[DFT (PBEsol)] tetragonal WSi2, neutral vacancy on the Si sublattice (V(Si)), 27-atom supercell: density of states N(E) averaged over approximately E_F ± 0.4 eV = 0.339 states/eV per atom
[DFT (PBEsol)] Ca6BiSiN2 (Fm-3m), neutral Ca vacancy, 40-atom cell: density of states N(E) averaged over approximately E_F ± 0.4 eV = 0.603 states/eV per atom
[DFT-LDA] hexagonal ordered W0.5Mo0.5N (#194), Zr replacing W (Zr(W)), 1/8 substitution: density of states N(E) averaged over approximately E_F ± 0.4 eV = 0.404 states/eV per atom
[DFT (PBEsol)] trigonal TaWC (#156), Si replacing C (Si(C)), 1/9 substitution: density of states N(E) averaged over approximately E_F ± 0.4 eV = 0.354 states/eV per atom
[DFT (PBE)] WSiGe (Cmmm), Sb substituting for Si, 1 in 12: density of states N(E) averaged over approximately E_F ± 0.4 eV = 0.208 states/eV per atom
[DFT (PBEsol)] Ti5VO10 (Amm2), N substituting for O (site 1 of 6), 5% N: density of states N(E) averaged over approximately E_F ± 0.4 eV = 0.541 states/eV per atom, spin polarization near E_F = 19.29 %, total spin magnetic moment of the cell = 4.861 μB, maximum atom-resolved spin moment = 1.525 μB
[DFT-LDA] tetragonal Sr2WCrO6 (#123): density of states N(E) averaged over approximately E_F ± 0.4 eV = 0.297 states/eV per atom, spin polarization near E_F = 23.67 %, maximum atom-resolved spin moment = 2.186 μB
[AM05] orthorhombic AgCuAs2Te2 (#31): density of states N(E) averaged over approximately E_F ± 0.4 eV = 0.240 states/eV per atom
[PBE+D3(BJ)] orthorhombic TiMo2ReS8 (#25), P replacing S (P(S)) (next to 2 Mo and 1 Ti), 1/16 substitution: density of states N(E) averaged over approximately E_F ± 0.4 eV = 0.466 states/eV per atom
[AM05] AlB2-type YSi2: density of states N(E) averaged over approximately E_F ± 0.4 eV = 0.536 states/eV per atom
[r2SCAN meta-GGA] Ta3Te4S2, sheet: density of states N(E) averaged over approximately E_F ± 0.4 eV = 0.493 states/eV per atom
[PBE+D3(BJ)] hexagonal MoTaS4 (#187): density of states N(E) averaged over approximately E_F ± 0.4 eV = 0.332 states/eV per atom
[r2SCAN meta-GGA] orthorhombic CoNiB (#46): density of states N(E) averaged over approximately E_F ± 0.4 eV = 0.747 states/eV per atom, spin polarization near E_F = -53.96 %, maximum atom-resolved spin moment = 1.326 μB
[GFN1-xTB (tight binding)] TiO (P-62m), Pb substituting for Ti (6-fold site), 16.7% Pb: density of states N(E) averaged over approximately E_F ± 0.4 eV = 1.398 states/eV per atom
[GFN1-xTB (tight binding)] TaSi5C6 (P3m1): density of states N(E) averaged over approximately E_F ± 0.4 eV = 0.194 states/eV per atom
[revPBE] rhombohedral Cr2Se3, Sn replacing Cr (Sn(Cr)) (site 1 of 3), Sn doping level: 25%: density of states N(E) averaged over approximately E_F ± 0.4 eV = 0.307 states/eV per atom, spin polarization near E_F = 37.67 %, total spin magnetic moment of the cell = 8.967 μB, maximum atom-resolved spin moment = 3.218 μB
[WC] orthorhombic ZrTi2O (#65), neutral vacancy on the Zr sublattice (V(Zr)) (4-fold site), 32-atom supercell: density of states N(E) averaged over approximately E_F ± 0.4 eV = 0.839 states/eV per atom
[DFT (PBEsol)] cubic V6IrCo (#200): density of states N(E) averaged over approximately E_F ± 0.4 eV = 0.908 states/eV per atom
[PBE+D3] InGa2SbAs2 (P3m1), neutral Ga interstitial, 24-atom cell: density of states N(E) averaged over approximately E_F ± 0.4 eV = 0.118 states/eV per atom
[PBE+SOC] ZrSeTe, isolated sheet: density of states N(E) averaged over approximately E_F ± 0.4 eV = 0.261 states/eV per atom
[vdW-DF-cx] cubic WIr2 (#227): density of states N(E) averaged over approximately E_F ± 0.4 eV = 1.137 states/eV per atom
[DFT (PBEsol)] rhombohedral CoNiSi4 (#166), neutral O interstitial (O(i)), 24-atom supercell: density of states N(E) averaged over approximately E_F ± 0.4 eV = 0.180 states/eV per atom
[DFT (PBE)] rhombohedral ordered PdTe0.75S1.25 (#146): density of states N(E) averaged over approximately E_F ± 0.4 eV = 0.527 states/eV per atom
[SCAN] TiTaWN3 (P3m1), O substituting for N (next to 3 Ta and 3 W), 1 in 12: density of states N(E) averaged over approximately E_F ± 0.4 eV = 0.236 states/eV per atom